First-principles data

Compound & Symmetry & Case & Theory & Remark & Result \\
\hline
anatase TiO2 co-doped with 1 In and 1 Sb on Ti sites per 16 formula units & - & stress-free P1 cell, most stable atomic arrangement found, axes from the ideal anatase lattice (a ≤ b), evaluated for a single domain at 0 K with strain clamped & r2SCAN+rVV10 with PBEsol's Born charges and ε∞ & this method missed its lab check; functionals disagree on whether it's polar; the cell is polar, so this may be a frozen ferroelectric's response & large-signal εr (E ∥ a, ±1 MV/cm) 73.3; polarization change ΔP along a under 1 MV/cm applied in the dielectrically stiffer sense 4.93 μC/cm2; energy storage density at 1 MV/cm along the a axis, in the stiffer sense 2.31 J/cm³; P_ind at 1 MV/cm along the more polarizable of +a and −a 7.87 μC/cm2; capacitive energy density at an a-axis electric field of 1 MV/cm with the softer polarity 2.50 J/cm³ \\
SiHCl3 on clean hexagonal La2O3(0001) & - & coverage 0.83 × 10¹⁴ cm⁻², molecular state & r2SCAN+rVV10 & not checked against measurements; at best metastable, as a reacted form is lower in r2SCAN+rVV10 & adsorbate binding energy Eb (more negative = stronger binding) -1.57 eV \\
non-crystalline In–Ga–Zn oxide with [In]:[Ga]:[Zn] = 1:3:6 & - & O atom (bonded to 4 Zn; 2.92 Å from the defect) at an O vacancy holding two H (charge +2; as one H on metal and a hydroxyl; the missing O was bonded to 2 Ga and 1 Zn; nearest metals Ga at 1.8 Å, Ga at 1.9 Å, Zn at 2.6 Å, Zn at 3.2 Å and Ga at 3.4 Å) & HSE06 on r2SCAN geometries & such values missed their lab check; a learned potential made the glass; the sign means little, as η is near 1 & ¹⁷O quadrupole coupling constant (C_Q) 2.34 MHz \\
shorted ZnO thin-film capacitor (wurtzite structure, (0001) orientation) with WN(0001) electrodes terminated by nitrogen & - & monodomain ferroelectric 8 cation layers thick, NiAs-type WN constrained to its in-plane lattice, abrupt interfaces & PBEsol with a finer k-mesh on r2SCAN+rVV10 geometries & the same calculation in r2SCAN+rVV10 missed its lab check; an electrode reconstructed; a band edge is near the Fermi level in r2SCAN+rVV10, so carriers may spill into the film; includes any change in the interface's bonding & ferroelectric modulation of the electron barrier height (polarisation away from minus towards the electrode) -0.27 eV \\
interstitial H near the interface of h-BN on monolayer WSe2 & - & 0.5 Å into the monolayer WSe2 from interface 2, bonded to 1 N at charge +1, bonded to 1 B at charge -1 & HSE06+D3(BJ) & one site in one model; includes a wider rearrangement of the stack; not converged with the cell's size; this method missed its lab check; includes rebonding & mass-weighted structural difference between the equilibrium geometries in charge states +1 and -1 3.8 amu^½ Å \\
amorphous oxide of Ga and Zn in the atomic ratio 1:2 & - & O atom (neighbours Ga at 1.84 Å (which has 4 O), Zn at 1.92 Å (3 O), Zn at 1.93 Å (4 O); 2.74 Å from the defect) at an O vacancy with one H 2.1 Å away (charge 0; as H on metal; the missing O was bonded to 1 Ga and 3 Zn; the metals nearest to the vacant site are Ga at 1.7 Å, Zn at 2.1 Å, Zn at 2.4 Å, Zn at 2.4 Å and Zn at 3.3 Å) & r2SCAN & a learned potential made the glass; it may ionize in a larger cell; this form is never the stable one in HSE06 & s-like net spin within the atom's PAW radius 0.012 electrons; p-orbital spin population in the atom's PAW sphere 0.043 electrons \\
chlorinated m-HfO2(-111) with 9.2 Cl/nm² & - & reaction Hf* + 4 Cl* + Hacnac(g) → Hf vacancy + HfCl3(acnac)(g) + HCl(g) (acnac = 4-iminopent-2-en-2-olate) at a top Hf atom (originally bonded to 4 O and 3 Cl), 1.31 nm² surface cell & ωB97M-V//r2SCAN+rVV10 & r2SCAN+rVV10 missed its lab check on which materials etch; includes the strain of a crowded layer; may include a rearrangement of the surface & overall reaction energy, normalised to the number of atoms removed 1.26 eV \\
tetragonal PbTiO3 & P4mm & Pd on Ti's site & DD-RSH-CAM & this charge state isn't settled & nearest-neighbour Pd–O distance, charge state +4 1.92 Å; distance of the Pd atom from the lattice site, charge +4 0.43 Å; nearest-neighbour Pd–O distance, charge state +3 1.89 Å; distance of the Pd atom from the lattice site, charge +3 0.53 Å; nearest-neighbour Pd–O distance, charge state +1 1.87 Å; distance of the Pd atom from the lattice site, charge +1 0.48 Å \\
amorphous In2O3 & - & O atom (bonded to 4 In; 3.23 Å from the defect) at interstitial H (charge +1; as a hydroxyl; nearest metals In at 2.5 Å, In at 2.6 Å, In at 2.7 Å, In at 2.8 Å and In at 3.0 Å) & r2SCAN & such values missed their lab check; a learned potential made the glass & ¹⁷O quadrupole coupling constant (C_Q) -3.21 MHz; electric field gradient asymmetry parameter 0.66 \\
reaction Hf(CH3OH)(MeCp)2N* → Hf(MeCp)2N* + CH3OH* on Hf/N-terminated HfN(100) & - & - & harmonic transition-state theory on optB88-vdW//rev-vdW-DF2 & the same calculation in rev-vdW-DF2 missed its lab check on barriers & base-10 logarithm of the forward reaction rate constant in s⁻¹ at 200 °C 11.7; base-10 logarithm of the forward reaction rate constant in s⁻¹ at 300 °C 11.8; base-10 logarithm of the forward reaction rate constant in s⁻¹ at 400 °C 11.8 \\
amorphous InGaZnO4 generated with a cooling rate of 3 K/ps & - & O atom (neighbours Zn at 1.91 Å (which has 4 O), Zn at 1.97 Å (4 O), In at 2.02 Å (6 O)), defect-free, quenched sample 2, rearranged to a lower-energy structure, broadened by 1 eV, energy axis aligned to the experimental ZnO peak & r2SCAN with a full core hole & such values missed their lab check; a learned potential made the glass & oxygen K-edge photoabsorption onset (defined by σ reaching 0.25 Mb) 531.58 eV; spectral centroid Ec of the oxygen K-edge absorption in the range 528 to 548 eV 538.54 eV; X-ray absorption peak energy Ep (O K edge, 1st of 5 peaks) 534.1 eV; O K-edge photoabsorption peak location (no. 2 of 5) 537.0 eV; hν at O K-edge XAS peak 3 of 5 538.7 eV; oxygen K-edge absorption peak energy (4th of 5 peaks) 542.8 eV \\
amorphous oxide of Ga and Zn in the atomic ratio 1:1 & - & O atom (bonded to 2 Ga and 2 Zn; to 2 Ga and 1 Zn without the defect; 3.93 Å from the defect) at interstitial H (charge +1; as a hydroxyl; nearest metals Ga at 2.4 Å, Ga at 2.4 Å, Zn at 2.5 Å, Zn at 2.6 Å and Zn at 2.9 Å) & r2SCAN & such values missed their lab check; a learned potential made the glass & ¹⁷O quadrupole coupling constant (C_Q) 2.51 MHz; electric field gradient asymmetry parameter 0.63 \\
4H-SiC(0001) slab with one OH adsorbed on every first-layer Si atom & - & band of the symmetric N-C stretch of CH3 bonded to N (3 modes per cell) at the reacting site after the step O-H* + Hf(NMe2)4 → O-Hf(NMe2)3* + HNMe2, cell area 1.0 nm² & r2SCAN+rVV10 & an idealized termination; the product may have lower forms & lowest harmonic frequency in the band 940 cm⁻¹; ν̃_harm of the band's highest-wavenumber component 971 cm⁻¹ \\
neutral aqueous hydrolysis of In(OH)2(H2O)–AsH2 (a cluster mimicking InAs) at the In–As bond & - & with 1 more explicit water, in pure H2O, by hydrolysis & ωB97M-V/SMD//B3LYP-D4 & this method missed its lab check; a structure keeps a stray imaginary mode; includes the metal's uptake of water; the metal may hold too few waters & ΔEel(separated reactants → product complex) 18.7 kJ/mol \\
Si2N2O & Cmc2_1, #36 & N_{O}–N_{O} center, charge +1, spin 1/2, about Cs symmetry, nucleus: Si with 1 O at 1.62 Å and 3 N at 1.72 to 1.75 Å, 5.59 Å from the atom with the most spin, mean of 2 alike & r2SCAN on HSE06 geometries & - & ∫(ρ↑ − ρ↓) dV over the atom's Voronoi cell 0.001 electrons \\
interstitial H in amorphous Ga-Sn oxide (Ga:Sn = 1:1) & - & mean over sites & r2SCAN & a learned potential made the glass; not checked against measurements; in r2SCAN it would probably ionise first at some sites & Ea,min of a single metal-to-metal H hop, q = -1 1.12 eV \\